{"formula": "a single Co adatom on Cu(100) with a quarter monolayer of Cl", "xc": "r2SCAN+rVV10", "remark": "the added element's arrangement is assumed", "nearest-neighbour distance to Cl at the preferred adsorption site [Å]": 2.20, "adatom height at the lowest-energy site, relative to the outermost atom of the clean surface [Å]": 0.09, "QTAIM (Bader) charge at the minimum-energy site [e]": 0.63, "magnitude of the adatom's Hirshfeld magnetic moment (spin only) at the lowest-energy site [μB]": 1.98}
{"formula": "adsorbed In monomer on fully Cl-capped Si(111) (one Cl per topmost Si)", "xc": "r2SCAN+rVV10", "remark": "may depend on the cell and k-mesh", "dTS(ad–Cl), shortest, lowest-barrier hop [Å]": 2.76, "saddle-point height over the outermost atom of the clean surface, lowest-energy hopping path [Å]": 1.69, "magnitude of the adatom's Hirshfeld magnetic moment (spin only) at the easiest hop's transition state [μB]": 0.00}